Formula & Symmetry & Case & Theory & Result \\
\hline
Ge3Si & No. 160 & (11-20) surface, 5.9 Å film, hydrogen-capped & PBE+D3 & ionization potential 4.56 eV \\
α-NaVO3 & No. 15 & (0 0 1) surface, 5.5 Å film & PBEsol & electron affinity 4.12 eV \\